DFT results

DFT-r2SCAN gives Cu3Ga4PdSr2 (P-4m2) a plasma frequency of 5.36 eV, a rms Fermi velocity of 6.51 ×10⁵ m/s, a resistivity times mean free path of 12.0 ×10⁻¹⁶ Ω m², a lowest plasma frequency of 4.03 eV, a highest plasma frequency of 5.92 eV and a resistivity times mean free path along best axis of 9.68 ×10⁻¹⁶ Ω m².